At the strained cells' stresses (r²SCAN+rVV10) level, monoclinic In<sub>2</sub>TeSe<sub>4</sub> (#12) (temperature: 300, bands: hse06, carriers: electrons, doping: 19) shows a longitudinal modulus M passed to AMSET of 39 GPa. According to strained cells' stresses (r²SCAN), MgCdSi2As4 (I-4) has a longitudinal modulus M passed to AMSET of 112 GPa. According to strained cells' stresses (r²SCAN+rVV10), AgCdGaTe3 (Cc) (temperature: 600, bands: hse06, carriers: electrons, doping: 19) has a longitudinal modulus M passed to AMSET of 67 GPa. At the strained cells' stresses (r²SCAN+rVV10) level, CdI2-type HfSe<sub>2</sub> (temperature: 600, bands: hse06, carriers: holes, doping: 19) shows a longitudinal modulus M passed to AMSET of 68 GPa. According to strained cells' stresses (r²SCAN), monoclinic Ba<sub>2</sub>SrUO<sub>6</sub> (#14) has a longitudinal modulus M passed to AMSET of 152 GPa. At the strained cells' stresses (r²SCAN+rVV10) level, monoclinic Hg<sub>3</sub>SeF<sub>4</sub> (#9) shows a longitudinal modulus M passed to AMSET of 49 GPa. According to strained cells' stresses (r²SCAN+rVV10), tetragonal Ga<sub>4</sub>GeSb<sub>2</sub>Se (#121) (temperature: 300, carriers: holes, doping: 19) has a longitudinal modulus M passed to AMSET of 104 GPa. At the strained cells' stresses (r²SCAN) level, triclinic BaP<sub>8</sub> (#2) shows a longitudinal modulus M passed to AMSET of 79 GPa. According to r²SCAN, tetragonal RbSn (#142) (temperature: 600, carriers: holes, doping: 19) has a longitudinal modulus M passed to AMSET of 24 GPa. According to r²SCAN, SrCa4O5 (C2/m) (temperature: 300, carriers: electrons, doping: 19) has a longitudinal modulus M passed to AMSET of 210 GPa. According to strained cells' stresses (r²SCAN+rVV10), rhombohedral ZnGaPS (#160) has a longitudinal modulus M passed to AMSET of 147 GPa. According to strained cells' stresses (r²SCAN+rVV10), sulvanite-type Cu3VTe4 (P-43m) has a longitudinal modulus M passed to AMSET of 65 GPa. At the strained cells' stresses (r²SCAN) level, monoclinic LaAsP<sub>4</sub> (#11) shows a longitudinal modulus M passed to AMSET of 100 GPa. At the strained cells' stresses (r²SCAN+U) level, orthorhombic RbCuO<sub>2</sub> (#63) shows a longitudinal modulus M passed to AMSET of 59 GPa. At the strained cells' stresses (r²SCAN+rVV10) level, rhombohedral RhTe<sub>6</sub>Cl<sub>3</sub> (#167) shows a longitudinal modulus M passed to AMSET of 35 GPa. According to strained cells' stresses (r²SCAN+rVV10), monoclinic Sn<sub>2</sub>P<sub>2</sub>Se<sub>6</sub> (#7) has a longitudinal modulus M passed to AMSET of 40 GPa. At the strained cells' stresses (r²SCAN) level, rhombohedral Ba<sub>3</sub>Mo<sub>2</sub>O<sub>9</sub> (#167) shows a longitudinal modulus M passed to AMSET of 113 GPa. At the strained cells' stresses (r²SCAN+rVV10) level, trigonal Sr<sub>2</sub>Bi<sub>2</sub>Te<sub>5</sub> (#164) (temperature: 600, carriers: electrons, doping: 19) shows a longitudinal modulus M passed to AMSET of 59 GPa. At the strained cells' stresses (r²SCAN) level, monoclinic Cd<sub>2</sub>Si<sub>2</sub>AsP<sub>3</sub> (#5) shows a longitudinal modulus M passed to AMSET of 133 GPa. At the strained cells' stresses (r²SCAN) level, hexagonal YInO<sub>3</sub> (#185) shows a longitudinal modulus M passed to AMSET of 244 GPa. At the strained cells' stresses (r²SCAN) level, monoclinic Zn<sub>2</sub>HfO<sub>4</sub> (#12) shows a longitudinal modulus M passed to AMSET of 175 GPa. At the strained cells' stresses (r²SCAN) level, monoclinic Cu<sub>2</sub>CdSiTeS<sub>3</sub> (#8) shows a longitudinal modulus M passed to AMSET of 109 GPa. At the strained cells' stresses (r²SCAN) level, LaTaO4 (Cmc21) shows a longitudinal modulus M passed to AMSET of 237 GPa. According to strained cells' stresses (r²SCAN+rVV10), monoclinic HgCd<sub>2</sub>Se<sub>3</sub> (#9) has a longitudinal modulus M passed to AMSET of 72 GPa. At the strained cells' stresses (r²SCAN+rVV10) level, Ag2CdSnTe4 (I-4) (temperature: 600, bands: hse06, carriers: electrons, doping: 19) shows a longitudinal modulus M passed to AMSET of 61 GPa. At the strained cells' stresses (r²SCAN) level, Cs2SnF6 (P-3m1) shows a longitudinal modulus M passed to AMSET of 41 GPa.